First-principles data

compound  symmetry  method  remark  magnetic moment per atom [μB per atom]
Fe7Al12  #2  PBEsol  -  0.00
Ba3Pd2Zn3  Cmcm  r2SCAN  -  0.00
ordered Sr3Zr0.125Ti0.875O5  #119  r2SCANh  -  0.00
Y3GaSi3  #44  r2SCAN  -  0.00
Fe2Al  C2/m  r2SCAN  -  1.66
calcium telluride  #221  r2SCAN+rVV10  -  0.00
Cu2ZrTe3  C2/m  r2SCAN  -  0.00
Ca2Ag3Zn  #8  revTPSS  -  0.00
Y4HfIr5  P4/mmm  r2SCAN  -  0.00
Y2HfO5  #63  HSE06  -  0.00
Nb2Mo  #139  r2SCAN  -  0.00
fresnoite-type Ba2VSi2O8  -  r2SCAN  the magnetic order is undecided  0.00
Ca6GaN5  P63/mcm  r2SCAN  -  0.00
LaAu2In3  #12  r2SCAN  -  0.00
TaPd4Au4  I4/mmm  r2SCAN  -  0.00
ordered AgAlSe0.5S1.5  #5  r2SCANh  -  0.00
Ni3AlO6  #164  r2SCAN  the magnetic order is undecided  0.30
KN3O4  P21/c  r2SCAN  -  0.00
ZnGe15Si16S48  #1  r2SCAN+D4  -  0.00
Pr2ZnBi4  P-4m2  r2SCAN+rVV10  4f moments left out  0.00
Cu6PbSn  Pmm2  r2SCAN  -  0.00
Ag2CdSiSe4  #31  r2SCAN  -  0.00
Sr7Cu8PdO16  #12  r2SCAN+U  the magnetic order is undecided  0.06
Na6ZnO4  #186  r2SCAN  -  0.00